Simulation summary

* amorphous-phase InGaZnO<sub>4</sub>, O atom (of those within 4 Å) whose 1s level changes most at an O vacancy holding one H (charge +1): r²SCAN (remark: such values missed their lab check; a learned potential made the glass; some sites aren't minima in HSE06; some sites include a lasting rearrangement of the glass) mean absolute ¹⁷O NQCC (C_Q) of 48 oxygen sites 3.58 MHz, minimum magnitude of the ¹⁷O quadrupolar coupling constant C_Q over 48 sites 1.07 MHz, greatest magnitude of C_Q = e²qQ/h for ¹⁷O among 48 sites 6.89 MHz, 1σ dispersion in the magnitude of C_Q (e²qQ/h) for ¹⁷O over 48 sites 1.52 MHz, ¹⁷O NMR quadrupolar coupling magnitude abs(C_Q), averaged over the 3 sites with 1 O–Ga and 2 O–Zn bonds each 4.24 MHz, ¹⁷O NMR quadrupolar coupling magnitude abs(C_Q), averaged over the 3 sites with 2 O–In and 1 O–Ga bonds each 5.53 MHz
* a-In–Ga–Zn–O with cation ratio In:Ga:Zn = 3:1:2, hydroxyl's O at interstitial H (charge -1; with two electrons trapped on metals): r²SCAN (remark: such values missed their lab check; a learned potential made the glass; most sites may ionize in a larger cell; some sites aren't minima in HSE06; some sites include a lasting rearrangement of the glass; most sites are probably less stable than at charge +1) mean absolute ¹⁷O NQCC (C_Q) of 20 oxygen sites 5.69 MHz, minimum magnitude of the ¹⁷O quadrupolar coupling constant C_Q over 20 sites 4.24 MHz, greatest magnitude of C_Q = e²qQ/h for ¹⁷O among 20 sites 7.74 MHz, 1σ dispersion in the magnitude of C_Q (e²qQ/h) for ¹⁷O over 20 sites 0.74 MHz, ¹⁷O NMR quadrupolar coupling magnitude abs(C_Q), averaged over the 6 sites with 2 O–In and 1 O–Zn bonds each 5.57 MHz, ¹⁷O NMR quadrupolar coupling magnitude abs(C_Q), averaged over the 3 sites with 1 O–In and 1 O–Ga bonds each 6.97 MHz
* a-In–Ga–Zn–O with cation ratio In:Ga:Zn = 10:1:1, hydroxyl's O at interstitial H (charge -1; with two electrons trapped on metals): LAK on r²SCAN geometries (remark: such values missed their lab check; a learned potential made the glass; most sites may ionize in a larger cell; some sites aren't minima in HSE06; most sites include a lasting rearrangement of the glass; most sites are probably less stable than at charge +1) size of the quadrupole coupling C_Q of ¹⁷O (mean over the 7 sites where it's bonded to 3 In) 5.89 MHz
* a-In–Ga–Zn–O with cation ratio In:Ga:Zn = 4:1:1, hydroxyl's O at interstitial H (charge +1): r²SCAN (remark: such values missed their lab check; a learned potential made the glass; some sites aren't minima in HSE06; some sites include a lasting rearrangement of the glass) mean absolute ¹⁷O NQCC (C_Q) of 16 oxygen sites 4.76 MHz, minimum magnitude of the ¹⁷O quadrupolar coupling constant C_Q over 16 sites 2.88 MHz, greatest magnitude of C_Q = e²qQ/h for ¹⁷O among 16 sites 6.16 MHz, 1σ dispersion in the magnitude of C_Q (e²qQ/h) for ¹⁷O over 16 sites 0.90 MHz, size of the quadrupole coupling C_Q of ¹⁷O (mean over the 3 sites where it's bonded to 2 In) 4.88 MHz, ¹⁷O NMR quadrupolar coupling magnitude abs(C_Q), averaged over the 5 sites with 2 O–In and 1 O–Zn bonds each 4.44 MHz
* amorphous In-Ga oxide (In:Ga = 3:1), O atom (of those within 4 Å) whose 1s level changes most at an O vacancy holding one H (charge +1): LAK on r²SCAN geometries (remark: such values missed their lab check; a learned potential made the glass; some sites include a lasting rearrangement of the glass) mean absolute ¹⁷O NQCC (C_Q) of 12 oxygen sites 3.49 MHz, minimum magnitude of the ¹⁷O quadrupolar coupling constant C_Q over 12 sites 1.50 MHz, greatest magnitude of C_Q = e²qQ/h for ¹⁷O among 12 sites 6.37 MHz, 1σ dispersion in the magnitude of C_Q (e²qQ/h) for ¹⁷O over 12 sites 1.48 MHz, ¹⁷O NMR quadrupolar coupling magnitude abs(C_Q), averaged over the 3 sites with 2 O–In and 1 O–Ga bonds each 4.12 MHz, size of the quadrupole coupling C_Q of ¹⁷O (mean over the 4 sites where it's bonded to 4 In) 2.46 MHz
* a-In–Ga–Zn–O with cation ratio In:Ga:Zn = 2:1:1, hydroxyl's O at interstitial H (charge -1; with two electrons trapped on metals): r²SCAN (remark: such values missed their lab check; a learned potential made the glass; most sites may ionize in a larger cell; some sites aren't minima in HSE06; most sites include a lasting rearrangement of the glass; most sites are probably less stable than at charge +1) mean absolute ¹⁷O NQCC (C_Q) of 27 oxygen sites 5.27 MHz, minimum magnitude of the ¹⁷O quadrupolar coupling constant C_Q over 27 sites 2.08 MHz, greatest magnitude of C_Q = e²qQ/h for ¹⁷O among 27 sites 7.01 MHz, 1σ dispersion in the magnitude of C_Q (e²qQ/h) for ¹⁷O over 27 sites 1.13 MHz, ¹⁷O NMR quadrupolar coupling magnitude abs(C_Q), averaged over the 5 sites with 2 O–In and 1 O–Zn bonds each 5.60 MHz, size of the quadrupole coupling C_Q of ¹⁷O (mean over the 6 sites where it's bonded to 3 In) 5.04 MHz